First-principles data

* monoclinic gallium oxide, substitutional vanadium impurity at the Ga site, charge 0, spin 1, on the Ga site with 6 O at a mean 2.00 Å, about Cs symmetry: DD-PBE0 on HSE06 geometries total spin-up minus spin-down population of the Ga atoms 0.03 electrons, total spin-up minus spin-down population of the O atoms 0.11 electrons, total spin-up minus spin-down population of the V atoms 1.86 electrons
* hexagonal gallium nitride, Mn–vacancy complex (MnGa–VN), +2 charge state, S = 3/2, symmetry close to Cs: PBEsol on HSE06 geometries (remark: may be spin-contaminated) total spin-up minus spin-down population of the Ga atoms -0.25 electrons, total spin-up minus spin-down population of the Mn atoms 3.29 electrons, total spin-up minus spin-down population of the N atoms -0.05 electrons